1. otherwise H-covered Si(001)-(2×1) with SB steps (rebonded), reaction C2H2(g) → C2H2* (addition to dangling bonds; one C atom bonds to each site) at two neighbouring rebonded atoms at a step's foot (bare Si and bare Si), in-plane supercell area 4.73 nm²: rev-vdW-DF2//r2SCAN+rVV10 (remark: r2SCAN+rVV10 missed its lab check on barriers; a barrierless path may exist; its electronic state is in doubt) barrier height referenced to the adsorbed state -0.13 eV, E<sub>TS</sub> relative to separated reactants -1.02 eV, reverse barrier 2.28 eV, energetic span δE, max(E<sub>j</sub> − E<sub>i</sub>) with state j after state i 0.00 eV
2. amorphous SiO2 with 4.1 OH per nm², etch step (*O)SiF3 + HF(g) → *OH + SiF4(g) (HF breaking the last Si-O back bond, with a neighbouring group of the surface as the proton's relay; once the site has reacted with 1 HF), at a site where one Si atom starts bonded to F at 1.56, F at 1.57, F at 1.57, O at 1.59 Å, 1.45 nm² cell: HSE06-D3(BJ)//r2SCAN+rVV10 (remark: r2SCAN+rVV10 missed its lab check on barriers; a higher saddle may lie on the way; a lower path may exist; one patch of a glass that a learned potential made; one site of one small amorphous model; the saddle covers only a later part of the step; the surface is metastable, as it has a lower form) E(TS) − E(adsorbed state) 2.52 eV, transition state energy with respect to the separated reactants 1.80 eV